| Compound | Space group | System | Method | Remark | Result |
|---|---|---|---|---|---|
| orthorhombic La2Cu3Pd3Ni4 | Cmmm | - | MACE-MPA-0 (machine-learned potential) | - | volume 16.3 Å^3/atom |
| monoclinic Ti2NbCo4Ag | P2/m | - | GGA-PBEsol | - | volume 13.0 Å^3/atom |
| tetragonal Cd2SSe | I41/amd | neutral cadmium self-interstitial (Cd_i), 32-atom cell, from the pure elements | GGA-PBEsol | - | formation energy 1.47 eV |
| monoclinic AgBS2 (001) surface | C2/c | 11.6 Å film | HSE06 hybrid DFT | - | CBM depth below vacuum 3.46 eV |
| AgSnMnTe3 | - | (001)-oriented film, about 9 Å thick (on the ordered crystal's own axes) | GGA-PBEsol | - | lattice parameter a 4.056 Å; unit-cell parameter b 7.963 Å; average nearest-neighbor distance 2.797 Å; z_max − z_min of the atomic positions 7.587 Å |
| Cs2SnBr4I2 | I4/mmm | (100) surface, 7.9 Å film | HSE06 hybrid DFT | - | average nearest-neighbor distance 2.941 Å; slab thickness between the outermost nuclei 7.635 Å; minimum distance between any two atoms 2.604 Å |
| orthorhombic stannous sulfide (001) surface | P212121 | 19.4 Å film | MS0 | doubtful: it includes the strain energy of another functional's geometry | E_surf 0.20 J m-2 |
| tetragonal TiNb2Mo3 | P4/mmm | substitutional chromium on the niobium site (CrNb), 1 in 8 | HSE12 | - | density of states within about 0.4 eV of the Fermi energy 0.809 states/eV per atom |
| tetragonal Ti2W2CN | I-4m2 | - | PBEsol+DMFT | - | largest persistent d-electron local moment in the paramagnet 0.120 μ_B; largest instantaneous d-electron local moment 1.560 μ_B; ratio of the quasiparticle effective mass to the band mass 1.100 |
| tetragonal PrCu9Cd2 | P4/mbm | - | HSE06 hybrid DFT | - | density of states within about 0.4 eV of the Fermi energy 0.345 states/eV per atom; spin polarisation in the vicinity of the Fermi level 3.49 %; highest spin magnetic moment among all atomic sites 2.018 μ_B |
| trigonal Sc3In2Al3N8 | P3m1 | neutral vacant indium site (VIn) (site 2 of 2), 48-atom cell, from the pure elements | AM05 | doubtful: it includes the strain energy of another functional's geometry | formation energy 6.40 eV |
| Ti2MoC3 | Pnma | (001) surface, 4.6 Å film | GGA-PBEsol | - | E_surf 3.73 J m-2 |
| hexagonal YZr3 (0001) surface | P63/mmc | 10.4 Å film | r2SCAN meta-GGA | - | average nearest-neighbor distance 3.073 Å; slab thickness between the outermost nuclei 8.561 Å; minimum distance between any two atoms 2.999 Å |
| tetragonal TaRu2 | I41/amd | - | GGA-PBEsol | - | density of states within about 0.4 eV of the Fermi energy 0.922 states/eV per atom; G_H 113.7 GPa; isotropic Young's modulus in the Voigt–Reuss–Hill (VRH) scheme 301.5 GPa; elastic tensor component C11 392.3 GPa; elastic tensor component C12 251.7 GPa; elastic tensor component C13 225.4 GPa |
| rhombohedral CoPd5 | R32 | substitutional manganese on the cobalt site (MnCo), 1 in 4 | GGA-PBEsol | - | density of states within about 0.4 eV of the Fermi energy 1.363 states/eV per atom; spin polarisation in the vicinity of the Fermi level -35.97 %; net μ_spin per cell 16.86 μ_B; highest spin magnetic moment among all atomic sites 3.939 μ_B |
| Fe4Co5 | I4/mmm | (100) surface, 8.4 Å film | r2SCAN meta-GGA | - | workfunction 3.83 eV |